Simulation summary

When zirconium selenide (Zr₅Se₄) [I4/m] is calculated with r2SCAN, the magnetization M is 0.0 μB/atom.
When Sc₁₆Ni₄KGe₄Te₁₆ [P2/m] is calculated with r2SCAN+rVV10, the theoretical band gap is 0.0 eV.